Within HSE06, Zn_Ga–In_Ga in wurtzite GaN (space group P63mc) (charge 0, spin 1/2, about Cs symmetry, nucleus: Ga with 4 N at 1.93 to 1.96 Å, 5.04 Å from the atom with the most spin, mean of 2 alike) is found to have a ⁶⁹Ga quadrupole coupling constant of -5.48 MHz, a nuclear quadrupole coupling asymmetry η of 0.72, a ∫(ρ↑ − ρ↓) dV over the atom's Voronoi cell of 0.002 electrons, a l = 0 projected spin population in the atom's PAW sphere of -0.001 electrons, a local p-channel spin population (PAW-sphere projection) of 0.002 electrons and a Nd↑ − Nd↓ in the atom's PAW sphere of 0.002 electrons.